According to r2SCAN, CaCu5-type NdPt5 has an interband imaginary permittivity ε″ at 3 eV of 14 and an interband imaginary permittivity ε″ at 5 eV of 7.3.
At the r2SCAN level, tetragonal KVNiAs2 [I-4m2] shows a hole eff. mass (ab plane) of 1.4 m_0 and an effective mass of holes in the c direction of 2.1 m_0.
According to r2SCAN, Cm4TiO4Se4 [C2/m] has a density of states effective mass for electrons of 2.1 m_0, a conduction-band effective DOS at 300 K of 7.7e+19 cm⁻³, an energy offset of the next same-spin conduction band of 0.72 eV, a mh* of 1.0 m_0, a hole density-of-states effective mass of 1.8 m_0 and an effective density of states at the valence band edge at 300 K of 6.1e+19 cm⁻³.
At the r2SCAN level, monoclinic BaTaF7 [P21/m] shows an energy above the convex hull of 7 meV atom⁻¹, a cohesive energy of 5.64 eV per atom, a ρ of 5.72 g/cm^3 and a formation energy with SOC of -3.841 eV per atom.